Calculated properties

FeGaIr (10-10) surface in No. 189, 4.1 Å film / PBEsol+SOC / density of states within about 0.2 eV of the Fermi energy 1.056 states/eV per atom / largest atomic spin magnetic moment 2.745 μB / max. abs. orbital moment on a single atom 0.126 μB
AgCuGaInSe<sub>4</sub> in No. 82, point defect Pb<sub>Cu</sub>, 1 in 4 / r²SCAN+rVV10+SOC (remark: doubtful: it includes the strain energy of another functional's geometry) / ΔE<sub>sub</sub> 1.6 eV